Calculated properties

According to DFT-r2SCAN, Rh2Co3Ni (C2/m) (remark: doubtful) has an isotropic shear modulus μ (Hill approximation) of 108.5 GPa, a Young's modulus (Voigt–Reuss–Hill average) of 280.0 GPa, a ν_VRH of 0.290, a longitudinal wave velocity of the polycrystalline aggregate of 6.009 km s⁻¹, a transverse acoustic velocity vT in polycrystalline form of 3.266 km s⁻¹ and an elastic Debye temperature θD of 473.7 K.